Calculated properties

Within hybrid DFT (HSE06), Ca4Sr2SeTe5 (C2/m) is found to have a shortest Te–X distance (X in the first shell) of 3.163 Å and a longest Te–neighbour distance in the first coordination sphere of 3.305 Å.
Within hybrid DFT (HSE06), Pb4S3Te (C2/m) is found to have a shortest Te–X distance (X in the first shell) of 3.155 Å and a longest Te–neighbour distance in the first coordination sphere of 3.192 Å.
Cd3Zn2STe4 (Cm) was studied in hybrid DFT (HSE06), where its shortest Te–X distance (X in the first shell) equals 2.658 Å and its longest Te–neighbour distance in the first coordination sphere equals 2.851 Å.
ReMo3Se4Te4 (Pm) was studied in r2SCAN+rVV10, where its shortest Te–X distance (X in the first shell) equals 2.706 Å and its longest Te–neighbour distance in the first coordination sphere equals 2.761 Å.
Within hybrid DFT (HSE06), ordered Hg0.2Zn0.8S0.4Te0.6 (Cm) is found to have a shortest Te–X distance (X in the first shell) of 2.631 Å and a longest Te–neighbour distance in the first coordination sphere of 2.806 Å.
PtMo3S7Te (Pm) was studied in r2SCAN+D3(BJ), where its shortest Te–X distance (X in the first shell) equals 2.717 Å and its longest Te–neighbour distance in the first coordination sphere equals 2.717 Å.
Bi2Sb2SeTe5 (Cm) was studied in r2SCAN+D3(BJ), where its shortest Te–X distance (X in the first shell) equals 2.993 Å and its longest Te–neighbour distance in the first coordination sphere equals 3.231 Å.
Within DFT (r2SCAN), ordered ZnSe0.2Te0.8 (Cm) is found to have a shortest Te–X distance (X in the first shell) of 2.632 Å and a longest Te–neighbour distance in the first coordination sphere of 2.659 Å.
AlMn3Te6 (Pm) was studied in DFT (PBEsol), where its shortest Te–X distance (X in the first shell) equals 2.581 Å and its longest Te–neighbour distance in the first coordination sphere equals 2.830 Å.
Within hybrid DFT (HSE06), Cu3AgGa2Al2Te8 (C2) is found to have a shortest Te–X distance (X in the first shell) of 2.577 Å and a longest Te–neighbour distance in the first coordination sphere of 2.744 Å.
ordered Bi2S1.5Te1.5 (Cm) was studied in r2SCAN+D3(BJ), where its shortest Te–X distance (X in the first shell) equals 3.011 Å and its longest Te–neighbour distance in the first coordination sphere equals 3.022 Å.
Within HSE06+D3, ditellurium iodide (Te2I) (C2/m) is found to have a shortest Te–X distance (X in the first shell) of 2.804 Å and a longest Te–neighbour distance in the first coordination sphere of 3.079 Å.
Within r2SCAN+rVV10, MoSeTe (Cm) is found to have a shortest Te–X distance (X in the first shell) of 2.705 Å and a longest Te–neighbour distance in the first coordination sphere of 2.723 Å.
PtVSe3Te (Cm) was studied in r2SCAN+D3(BJ), where its shortest Te–X distance (X in the first shell) equals 2.630 Å and its longest Te–neighbour distance in the first coordination sphere equals 2.767 Å.
ordered Cd0.625Hg0.375Se0.75Te0.25 (R3m) (uniaxial strain ε = -0.75% along [1-100]) was studied in DFT (r2SCAN) (remark: doubtful: the k-mesh, or the interpolation on it, may be too coarse), where its shortest Te–X distance (X in the first shell) equals 2.784 Å.
Within hybrid DFT (HSE06), Mg6Te5Se (C2/m) is found to have a shortest Te–X distance (X in the first shell) of 2.909 Å and a longest Te–neighbour distance in the first coordination sphere of 3.043 Å.
Within r2SCAN+D3(BJ), SbTeSe4 (C2/c) is found to have a shortest Te–X distance (X in the first shell) of 2.790 Å and a longest Te–neighbour distance in the first coordination sphere of 2.813 Å.
Cd6S2SeTe3 (Cm) was studied in DFT (r2SCAN), where its shortest Te–X distance (X in the first shell) equals 2.787 Å and its longest Te–neighbour distance in the first coordination sphere equals 2.870 Å.
Within r2SCAN+D3(BJ), PtHf3S4Te4 (P2/m) is found to have a shortest Te–X distance (X in the first shell) of 2.844 Å and a longest Te–neighbour distance in the first coordination sphere of 2.945 Å.
Within r2SCAN+rVV10, ordered SnSe0.5Te0.5 (Cm) is found to have a shortest Te–X distance (X in the first shell) of 2.974 Å and a longest Te–neighbour distance in the first coordination sphere of 3.379 Å.